{"compound": "the gas-phase abstraction Pt(CH3)2(cod) + NH2 → Pt(cyclo[CH2CH2CHCHCH2CHCHCH])(CH3)2 + NH3", "system": "cod: 1,5-cyclooctadiene", "method": "ωB97X-D3(BJ)", "reacting C-H bond length in reactant 1 [Å]": 1.11, "Mayer bond order of the reacting C-H bond in the first reactant": 0.94, "q(Pt) (Hirshfeld, reactant 1) [e]": 0.36, "Hirshfeld (stockholder) charge on the carbon atom at the site of reaction in the first reactant [e]": -0.07}
{"compound": "transition state of the gas-phase oxidative addition Rh(C2H4)(acac) + CH4 → RhH(C2H4)(acac)(CH3)", "system": "singlet path; acac: acetylacetonate", "method": "ωB97X-D3(BJ)", "r(C–H) for the bond being broken [Å]": 1.75, "MBO(C–H) for the breaking bond": 0.20, "forming Rh–C bond length [Å]": 2.05, "Mayer bond order (MBO) of the Rh–C bond being formed": 0.90, "forming Rh–H bond length [Å]": 1.50, "Mayer bond order (MBO) of the Rh–H bond being formed": 0.80}
{"compound": "bimolecular gas-phase abstraction [Cu(dmap)2] + H → [Cu(CH3N(CH3)CH2CH(CH2)O)(dmap)] + H2", "system": "dmap: 1-dimethylamino-2-propoxide", "method": "ωB97X-D3(BJ)", "reacting C-H bond length in reactant 1 [Å]": 1.10, "Mayer bond order of the reacting C-H bond in the first reactant": 0.96, "q(Cu) (Hirshfeld, reactant 1) [e]": 0.57, "Hirshfeld (stockholder) charge on the carbon atom at the site of reaction in the first reactant [e]": -0.13}
{"compound": "the transition state of the gas-phase abstraction Ru(cymene)(chd) + CH3 → Ru(cyclo[C(C(CH3)2)CHCHC(CH3)CHCH])(chd) + CH4", "system": "doublet path; chd: 1,3-cyclohexadiene, cymene: p-cymene", "method": "ωB97X-D3(BJ)", "r(C–H) for the bond being broken [Å]": 1.28, "MBO(C–H) for the breaking bond": 0.52, "forming C–H bond length [Å]": 1.43, "Mayer bond order (MBO) of the C–H bond being formed": 0.52}
{"compound": "the gas-phase abstraction B(CH3)3 + CH3 → B(CH2)(CH3)2 + CH4", "method": "ωB97X-D3(BJ)", "reacting C-H bond length in reactant 1 [Å]": 1.11, "Mayer bond order of the reacting C-H bond in the first reactant": 0.91, "Hirshfeld (stockholder) charge on the carbon atom at the site of reaction in the first reactant [e]": -0.22}
{"compound": "transition state of the gas-phase abstraction Co(acac)2 + OH → Co(CH3C(O)CHC(CH2)O)(acac) + H2O", "system": "quintet path; acac: acetylacetonate", "method": "ωB97X-D3(BJ)", "r(C–H) for the bond being broken [Å]": 1.22, "MBO(C–H) for the breaking bond": 0.67, "forming O–H bond length [Å]": 1.31, "Mayer bond order (MBO) of the O–H bond being formed": 0.38}